Calculated properties

Q: What does HSE06 give for C4H16Br6N2Sn (Pnnm, no. 58)?
A: The calculated band gap is 2.83 eV.